Calculated properties

crystal; space group; system; functional; remark; result
the reaction Al(CH3)3* → Al(CH3)2* + CH3* on Rh(111) precovered with 1.3 acac per nm²; -; 1.57 nm² cell, acac: acetylacetonate; RPBE//rev-vdW-DF2; the top lies below the separated reactants or products; "activation energy from the adsorbed reactant -0.12 eV; saddle-point energy with respect to the gaseous reactant -0.72 eV"
gas-phase reaction TaBr5 + PH3 → Ta(PH2)Br4 + HBr; -; -; ωB97X-D3(BJ); -; "reaction entropy change ΔS at 298 K and a pressure of 1 bar 6.0 J/(mol K); ΔZPE of reaction -1.3 kJ mol⁻¹"
hydroxylated (001) surface of anatase TiO2 with 4.7 terminal OH groups per nm²; -; "surface Ti atom (bonded to 5 O, and to F of the adsorbate; 1.6 Å below the adsorbate-free surface's top heavy atom) beside intact adsorbed XeF2, adsorbed at an areal density of 0.78/nm²"; PBEsol ΔSCF on r²SCAN+rVV10 geometries; "its lab check passed, but had no case like this; the real surface's full reconstruction is left out; its calibration, in a metal, may not carry over; at best metastable, as a reacted form is lower; less sure for a transition metal in a compound"; Ti 2p3/2 BE (vs. E_vac of the adsorbate-free surface, one-point calibration to experiment) 462.99 eV
layered hexagonal phase of AlN containing boron at 4.17% and gadolinium at 4.17% of the cation sites, constrained to stay flat; -; zero stress, one Al44B2Gd2N48 special quasirandom structure (SQS); HSE06 on r²SCAN+rVV10 geometries; "not checked against measurements; 4f levels left out"; "valence-band-edge shift from the wurtzite phase, referenced to the anions 1.28 eV; conduction band edge position relative to the wurtzite conduction band edge, aligned at the anions -0.05 eV"
one incorporated water molecule, molecular or as an OH pair, in amorphous Ga-Zn-O with atomic ratio Ga:Zn = 1:2; -; at a site beside a void where it rests at charge 0 as two hydroxyls, with O bonded to Ga at 1.98 Å, Zn at 2.06 Å, Zn at 2.11 Å, and O bonded to Zn at 2.03 Å, Zn at 2.08 Å, Zn at 2.09 Å, Fermi level at the conduction band minimum, against water vapour; DFT-r2SCAN; "a learned potential made the glass; not checked against measurements, and a related check on crystals missed; without dispersion; one site in one model"; E_f (q = 0) -1.53 eV
Si(001)–SiO2 interface model 4; -; "added F atom (bonded to 1 Si at 1.57 Å; 4.2 Å into the amorphous SiO2 from the interface) at a Si dangling bond (backed by three O) with added F (charge 0; 4.0 Å into the amorphous SiO2 from the interface) in a stack"; PBEsol ΔSCF on HSE06 geometries; "atoms' shifts narrowly missed their lab check; one small model of the interface"; F 1s BE (vs. Si VBM, calibrated to one measured peak) 686.65 eV
rock-salt magnesium oxide; -; vacancy-Sc pair (V_Mg–Sc_Mg), charge +1, spin 1, about C2v symmetry, nucleus: O with 6 Mg at 2.07 to 2.13 Å, 2.95 Å from the atom with the most spin, mean of 2 alike; PBEsol on HSE06 geometries; HSE06, which gave the structure, may spread the hole too far; "¹⁷O hyperfine coupling (A_xx + A_yy + A_zz)/3 -0.67 MHz; ¹⁷O anisotropic hfi parameter (A∥ − a)/2 -3.35 MHz; ¹⁷O NQCC -0.78 MHz; atomic spin population (Voronoi partitioning) 0.043 electrons"
aqueous species SiF3–N(CH3)2; -; dash indicates the target bond, before onset of attack; ωB97M-V/SMD//B3LYP-D4; -; "Si–N(leaving group) Wiberg bond index 0.86; IAO atomic charge at the Si centre 2.07 e; q_IAO(leaving N) -0.74 e; highest occupied orbital eigenvalue ε_H -9.391 eV; LUMO energy (may be a diffuse state) 0.840 eV"
amorphous oxide with a metal composition of In:Ga:Zn = 2:1:3; -; O atom (bonded to 1 In, 1 Ga and 2 Zn at 1.88 to 2.41 Å), sample 6, generated by quenching, no defect introduced; DFT-r2SCAN; "such values missed their lab check; a learned potential made the glass"; "¹⁷O quadrupolar coupling constant C_Q -2.63 MHz; asymmetry parameter of the nuclear quadrupole interaction 0.86"
an O vacancy near the interface of orthorhombic HfO2(100) on amorphous SiO2; -; 1.8 Å into the orthorhombic HfO2 from interface 2, at a site bonded to 3 Hf, Fermi level at the VBM of orthorhombic HfO2, against O2 molecules; DFT-r2SCAN; "one site in one model; not checked against measurements"; E_f (q = -2) 15.48 eV
Si0.5Ge0.5(100)-(2×1), with one Cl on each dimer atom; -; "etch step (*Ge)(*Si)GeCl2 + H(g) → (*Si)GeHCl2 + *Ge• (H• breaking the Ge-Ge back bond; once the site has reacted with 1 Cl2), at a site with one Ge that starts bonded to Cl at 2.18, Cl at 2.27, Si at 2.44 and Ge at 2.52 Å, whose 2.52 Å bond breaks, 1.22 nm² cell"; r²SCAN+rVV10; "not checked against measurements; includes the strain of a crowded layer; one random arrangement of the alloy; other bonds change too"; product energy minus the sum of the isolated reactant energies -1.85 eV
the aqueous cleavage of the Si-Si bond of SiH(SiH3)F-SiH3 (a cluster model of silicon) by NH2O⁻; -; 3 further explicit waters, etchant at 1 mol/L, associative path; PBE0-D3(BJ)/SMD//B3LYP-D4; "this method missed its lab check; no saddle was found, so a constrained structure stands in for it"; "relative Gibbs energy of TS1 (Si-O formation, 25 °C, separated reactants taken as zero) 29.8 kJ mol⁻¹; ΔG(separated reactants → TS2) for Si–Si bond cleavage at 25 °C 22.9 kJ mol⁻¹"
BPSG (Si28B6P4O75 model, Si:B:P = 14:3:2); -; reaction P=O + HCl → P(Cl)-OH of one molecule with one P=O bond, at one 1.45 Å bond picked as typical, with the attacked P bonded to O at 1.45, O at 1.57, O at 1.57 and O at 1.58 Å, and the double bond's O to 1 P, in the product; r²SCAN+rVV10; the glass is a bond-switching model; "partial charge of the attacked phosphorus from Bader analysis 3.56 e; QTAIM charge of the double-bond oxygen atom -1.40 e; AIM charge on the chlorine atom from the reactant molecule -0.55 e; AIM charge on the hydrogen atom being transferred 0.66 e"
α-quartz SiO2; P3221; F on O's site next to Sn on Si's site, net spin 0 μB at charge +1 and 1 μB at charge 0, in a metastable form at charge +1; DD-r²SCAN; it has rearranged away from the named sites; "(0/+) donor level above the valence band 5.42 eV; (0/+) donor level below the conduction band 5.16 eV"
C_O near the a-Al2O3/a-InGaZnO4 interface; -; depth in a-InGaZnO4 = 6.9 Å, relative to interface 1; HISS; "one site in one model; one charge is only metastable; includes a wider rearrangement of the stack; an unsure charge correction; the same calculation in HSE06 missed its lab check"; (+6/+5) charge transition level above the VBM of amorphous InGaZnO4 5.50 eV
indium gallium oxide (amorphous, 1 In per 5 Ga); -; "O atom (bonded to 1 In and 2 Ga; 3.12 Å from the defect) at interstitial H (charge -1; as H on metal; nearest metals Ga at 1.5 Å, Ga at 2.3 Å, Ga at 2.9 Å, Ga at 3.3 Å and In at 3.4 Å)"; DFT-r2SCAN; "not checked against measurements; a learned potential made the glass; usually not the lowest form at this charge; without the cell's charged background, about 0.2 eV higher per unit of positive charge; with the core hole its sign may differ"; "initial-state oxygen 1s core-electron binding energy minus its mean value in the film without defects -0.02 eV; O 1s binding energy shift in the initial-state approximation, relative to the same atom without the defect 0.10 eV"